First-principles data

At the DFT (r2SCAN) level, LiCdBeGaO4 [Pc] shows a formation energy of -2.11 eV per atom. At the r²SCAN+rVV10 level, As1 Ga1 Rh2 [Pmn2<sub>1</sub>, No. 31] shows a formation energy of -0.58 eV per atom.